According to DFT (r2SCAN), Fe2NiIr5 (space group I4/mmm) has a mean Fe Bader volume of 9.1 Å³, a mean Ni Bader volume of 10.4 Å³ and a mean Ir Bader volume of 15.7 Å³.
At the r2SCAN+U level, Sr5Ca3Mn7FeO24 (space group Cm) shows a mean Sr Bader volume of 14.5 Å³, a mean Ca Bader volume of 11.3 Å³, a mean Mn Bader volume of 6.5 Å³, a mean Fe Bader volume of 6.5 Å³ and a mean O Bader volume of 11.4 Å³.